Computed values

beta-quartz silica, +0.8% biaxial strain in the (11-20) plane
functional: GGA-PBE
electron band mass: 0.52 m₀
expt.: SiO2 (amorphous): electron mass 0.5 m_e (film, tunnelling effective mass, thermally grown thin oxide, Fowler-Nordheim tunnelling)

Cu<sub>7</sub>AuO<sub>4</sub> in C2/m
functional: PBE+D4
remark: doubtful: the gap is so narrow that the bands may be inverted
electron band mass: 1.56 m₀